r2SCAN predicts that the (001) surface of CaAsO3 (space group P-1) (ending in AsO2 over As, from the bulk band edges) has an EA of 2.60 eV.
r2SCAN+rVV10 gives a Cu2CdSnTe4(110) slab (space group I-42m, tetragonal) (terminated by CdSnTe2 over Cu2Te2, from the bulk band edges) an EA of 4.90 eV.
r2SCAN gives the (31-1) surface of SrGa4O7 (space group C2/c) (ending in O over GaO, from the bulk band edges) an EA of 3.86 eV.
r2SCAN gives a BiMgVO5(10-2) slab (space group P2_1/c, monoclinic) (terminated by O over BiO, O, V, Mg and O, from the bulk band edges) an EA of 3.85 eV.
HSE06 gives a LiCa2C3H(110) slab (space group P4/mbm, tetragonal) (terminated by half a layer of Li2H2 over Ca, from the bulk band edges) an EA of 0.02 eV.
r2SCAN+rVV10 predicts that the (001) surface of Cu2Ga2Te3Se (space group C2) (ending in Te over Ga, from the bulk band edges) has an EA of 4.21 eV.
r2SCAN+rVV10 predicts that an Ag2Al2Te3Se(20-1) slab (space group C2, monoclinic) (terminated by Ag over Se, from the bulk band edges) has an EA of 3.82 eV.
HSE06 gives the (102) surface plane of keutschite (AgCu2AsS4) (terminated by S over AgCu2AsS2, from the bulk band edges) an EA of 4.95 eV.
HSE06 gives a SnGe3O8(010) slab (space group Immm, orthorhombic) (terminated by 2 O over SnGe3O4, from the bulk band edges) an EA of 6.00 eV.
r2SCAN+U predicts that a NiGeO3(201) slab (space group Pmma, orthorhombic) (terminated by O over O and O, from the bulk band edges) has an EA of 5.18 eV.
HSE06 gives a CaBi2O6(0001) slab (space group P-31m, trigonal) (terminated by half a layer of Ca over 3 O, from the bulk band edges) an EA of 4.64 eV.
HSE06 gives the (10-10) surface plane of beryllium nitride (Be3N2) (space group P6_3/mmc, hexagonal) (terminated by Be2N over Be2N2, from the bulk band edges) an EA of 1.06 eV.